formula, symmetry, method, result
ScNb3(PO4)6, "R3, No. 146", r2SCAN+rVV10, V/N 14.2 Å3/atom
Ba2ScRuO6, "Fm-3m, No. 225", r2SCAN+rVV10, V/N 13.3 Å3/atom
Na4FeO4, P-1, r2SCAN+rVV10, magnetic moment 0.00 μB per atom
CaY2S4, "Pnma, No. 62", "r2SCAN+U, scaled to measurement", Mn²⁺ luminescence energy from r2SCAN+U 2.13 eV